First-principles data

CsPbBiCl$_{6}$ [P312], (11$\bar{2}$0) surface, 11.0 Å film; DFT-PBEsol; ionization energy: 6.99 eV
Hf2Ga2Al [Fdd2], neutral N interstitial, 30-atom cell; r2SCAN+rVV10; density of states within about 0.4 eV of the Fermi level: 0.368 states/eV per atom
RuCoNi [Pmm2]; optPBE-vdW; density of states within about 0.4 eV of the Fermi level: 1.343 states/eV per atom; spin polarisation near the Fermi level: -22.65 %; largest spin moment on one atom: 1.541 μB
NbRh [Pmma]; DFT (LDA) (remark: doubtful: it includes the strain energy of another functional's geometry); formation energy: -0.39 eV per atom